Relaxed structures from a DFT study of CoCp2 adsorbed on a free sheet of graphene

They can include metastable forms and reference structures, such as a clean host or a free molecule. Learned potentials proposed many of the starting structures, and made any amorphous part.

A slab (C60CoH10, net moment 0.8 μB), relaxed in r2SCAN+rVV10 with the first atom held:
71
Lattice="12.2736 0 0 -6.1368 10.6293 0 0 0 21" pbc="T T F"
C 0 0 5.001
C 2.455 8.504 4.946
C 2.455 0 5.011
C 4.91 0 4.996
C 7.365 0 4.968
C 9.819 0 4.973
C 0 1.417 5.005
C 2.455 1.417 5.01
C 4.91 1.417 5.003
C 7.365 1.417 4.99
C 9.819 1.417 4.992
C -1.227 2.126 5.004
C 1.228 2.126 5.009
C 3.682 2.126 5.008
C 6.137 2.126 5.002
C 8.592 2.126 4.998
C -1.227 3.543 5.008
C 1.228 3.543 5.003
C 3.682 3.543 5.004
C 6.137 3.543 5.008
C 8.592 3.543 5.009
C -2.454 4.252 5.01
C 0 4.252 5.003
C 2.455 4.252 4.997
C 4.91 4.252 5.004
C 7.364 4.252 5.011
C -2.454 5.669 5.01
C 0.001 5.669 4.991
C 2.455 5.669 4.978
C 4.909 5.669 4.995
C 7.364 5.669 5.012
C -3.682 6.378 5.013
C -1.227 6.378 5
C 1.228 6.378 4.97
C 3.682 6.378 4.975
C 6.137 6.378 5.003
C -3.682 7.795 5.012
C -1.226 7.795 4.993
C 1.228 7.795 4.954
C 3.682 7.795 4.961
C 6.137 7.795 4.999
C -4.909 8.504 5.009
C -2.454 8.504 5.005
C 0.001 8.504 4.971
C 4.909 8.503 4.979
C -4.909 9.921 5.008
C -2.454 9.921 5.005
C 0.001 9.921 4.976
C 2.455 9.92 4.955
C 4.909 9.921 4.984
H 8.944 0.062 8.173
H 3.237 6.341 8.238
H 0.61 6.923 8.201
C 2.799 7.327 8.213
C 1.423 7.633 8.203
C 1.282 9.066 8.192
H 0.346 9.603 8.177
C 2.573 9.639 8.178
C 3.512 8.567 8.267
H 4.586 8.673 8.312
Co 2.277 8.467 9.894
H 0.522 6.968 11.514
C 1.196 9.11 11.527
H 0.264 9.649 11.465
H 8.86 0.104 11.563
H 3.146 6.383 11.627
C 2.71 7.369 11.624
C 1.334 7.678 11.556
C 3.427 8.606 11.578
H 4.502 8.71 11.572
C 2.487 9.681 11.593
